Simulation summary

| Crystal | Space group | Case | Functional | Remark | Result |
|---|---|---|---|---|---|
| BaBi2O4 | C2/m | (100) plane strained biaxially by +1.2% | r2SCAN+D3(BJ)-ATM | - | strain energy per atom 1.192 meV/atom; mean biaxial stress (tension positive) 0.816 GPa |
| AlInGa2As3Sb | Amm2 | (001) plane strained biaxially by +4.5% | LDA | - | strain energy per atom 27.25 meV/atom; mean biaxial stress (tension positive) 3.655 GPa |
| SrMgAl4 | P6/mmm | +2% uniaxial strain along [11-20], other dimensions held | mBEEF | doubtful: the k-mesh, or the interpolation on it, may be too coarse | strain energy per atom 1.995 meV/atom; uniaxial tensile stress (negative in compression) 1.701 GPa |
| Li2O | Fm-3m | (110) plane strained biaxially by +2.4% | r2SCAN | - | strain energy per atom 5.573 meV/atom; mean biaxial stress (tension positive) 4.470 GPa |
| GaO | Imm2 | ε_[010] = -1%, uniaxial | GFN1-xTB (tight binding) | - | strain energy per atom 0.464 meV/atom; uniaxial tensile stress (negative in compression) -0.891 GPa |
| 2H-WSe2 | - | (0001) plane strained biaxially by +4.5% | r2SCAN+rVV10 | - | strain energy per atom 57.73 meV/atom; mean biaxial stress (tension positive) 9.308 GPa |
| Ni2Ge | P6_3/mmc | (11-20) plane strained biaxially by +1% | PET-OMat-S (machine-learned potential) | - | strain energy per atom 1.502 meV/atom; mean biaxial stress (tension positive) 1.960 GPa |
| Al3AsSb2 | I-4m2 | +3% axial strain along [001] at fixed cross-section | PBEsol+D3(BJ) | - | strain energy per atom 6.563 meV/atom; uniaxial tensile stress (negative in compression) 2.653 GPa |
| coesite (SiO2) | C2/c | -1% biaxial strain in the (010) plane | Vashishta (force field) | - | strain energy per atom 0.773 meV/atom; mean biaxial stress (tension positive) -1.066 GPa |
| CaPbHf2O6 | Imm2 | +3% biaxial strain parallel to (100), zero out-of-plane strain | SevenNet-0 (machine-learned potential) | - | strain energy per atom 27.55 meV/atom; mean biaxial stress (tension positive) 10.05 GPa |
| GaAl3P3Sb | Cm | -1% uniaxial strain along [010] | LDA | - | strain energy per atom 0.831 meV/atom; uniaxial tensile stress (negative in compression) -1.224 GPa |
| Rb2Cu2HfS4 | C222 | +3% axial strain along [001] at fixed cross-section | r2SCAN | - | strain energy per atom 4.933 meV/atom; uniaxial tensile stress (negative in compression) 2.105 GPa |
| chalcopyrite CdSnAs2 | - | ε_[110] = +1%, uniaxial | PET-OMAD-S+D3(BJ) (machine-learned potential) | - | strain energy per atom 0.549 meV/atom; uniaxial tensile stress (negative in compression) 0.647 GPa |
| CdZnS2 | R3m | ε_[0001] = -1.6%, uniaxial | Stillinger-Weber (force field) | - | strain energy per atom 2.061 meV/atom; uniaxial tensile stress (negative in compression) -1.895 GPa |
| Pb3O4 | Pbam | (100) plane strained biaxially by +1.5% | PET-OMat-S (machine-learned potential) | - | strain energy per atom 2.920 meV/atom; mean biaxial stress (tension positive) 1.680 GPa |
| GaAl2NP2 | P3m1 | (0001) plane strained biaxially by -1% | PET-OMAD-S (machine-learned potential) | - | strain energy per atom 2.094 meV/atom; mean biaxial stress (tension positive) -2.026 GPa |
| YScAu2Ge2 | P3m1 | (0001) plane strained biaxially by +1.6% | PET-OMat-S (machine-learned potential) | - | strain energy per atom 6.413 meV/atom; mean biaxial stress (tension positive) 3.127 GPa |
| 2H-WS2 | P6_3/mmc | (0001) plane strained biaxially by +0.75% | vdW-DF | - | strain energy per atom 1.689 meV/atom; mean biaxial stress (tension positive) 1.796 GPa |
| wurtzite ZnTe | P6_3mc | ε_[11-20] = +0.75%, uniaxial | PET-OMat-S (machine-learned potential) | - | strain energy per atom 0.286 meV/atom; uniaxial tensile stress (negative in compression) 0.409 GPa |
| InAl2N3 | P3m1 | +2.25% biaxial strain parallel to (10-10), zero out-of-plane strain | r2SCAN | - | strain energy per atom 15.98 meV/atom; mean biaxial stress (tension positive) 9.015 GPa |
| HfMo2O8 | P-3m1 | (0001) plane strained biaxially by -2.4% | vdW-DF2 | - | strain energy per atom 7.518 meV/atom; mean biaxial stress (tension positive) -2.913 GPa |
| Si | Ia-3 | -2.4% biaxial strain parallel to (001), zero out-of-plane strain | r2SCAN | - | strain energy per atom 16.44 meV/atom; mean biaxial stress (tension positive) -6.116 GPa |
| BaAuO2 | P6_3/mmc | applied [0001]–[11-20] shear of +3.38% | MACE-MPA-0 (machine-learned potential) | - | strain energy per atom 0.612 meV/atom; σ_shear 0.238 GPa |
| CsLi2BiBr6 | R-3 | (10-10) plane strained biaxially by +1% | SevenNet-0 (machine-learned potential) | - | strain energy per atom 0.398 meV/atom; mean biaxial stress (tension positive) 0.166 GPa |
| Ba2SrO3 | Immm | +3% axial strain along [010] at fixed cross-section | PBEsol | - | strain energy per atom 6.913 meV/atom; uniaxial tensile stress (negative in compression) 3.584 GPa |
| B2 VRu | Pm-3m | (110) plane strained biaxially by +2% | PET-OMat-S (machine-learned potential) | - | strain energy per atom 10.02 meV/atom; mean biaxial stress (tension positive) 5.747 GPa |
| NiO2 | P6_3mc | +1.5% biaxial strain parallel to (0001), zero out-of-plane strain | vdW-DF-cx | doubtful: it relaxed to a cell whose proportions differ from the given one's by over 8% | strain energy per atom 6.189 meV/atom; mean biaxial stress (tension positive) 6.495 GPa |
| SrSiO3 | Pm-3m | -1.6% uniaxial strain along [110] | rigid-ion Morse (force field) | - | strain energy per atom 1.955 meV/atom; uniaxial tensile stress (negative in compression) -3.811 GPa |
| GeSi7 | P-4m2 | ε_[001] = -4.5%, uniaxial | Tersoff (force field) | - | strain energy per atom 11.94 meV/atom; uniaxial tensile stress (negative in compression) -4.018 GPa |
| β-Y2Si2O7 | C2/m | +2% biaxial strain in the (001) plane | MACE-MPA-0 (machine-learned potential) | - | strain energy per atom 6.217 meV/atom; mean biaxial stress (tension positive) 3.701 GPa |
| CoCuIn3 | P3m1 | +3% biaxial strain parallel to (11-20), zero out-of-plane strain | SevenNet-0 (machine-learned potential) | - | strain energy per atom 18.03 meV/atom; mean biaxial stress (tension positive) 4.601 GPa |
| wurtzite CdS | - | ε_[1-100] = +0.5%, uniaxial | rSCAN | - | strain energy per atom 0.090 meV/atom; uniaxial tensile stress (negative in compression) 0.248 GPa |